Simulation summary

## WS<sub>2</sub> 5-layer stack, stacking order AbA CaC AbA CaC AcA (bottom to top), sites lettered from the bottom, anions in capitals
rev-vdW-DF2 results
remark: not checked against measurements; this method probably binds layers somewhat too strongly
binding energy per interface between layers: 22.62 meV/Å^2

## a 5-layer stack of InSe in AbbA CaaC AbbA BccB CaaC stacking, sites lettered from the bottom, anions in capitals
LDA results
remark: not checked against measurements; the LDA lacks long-range dispersion
binding energy per interface between layers: 10.19 meV/Å^2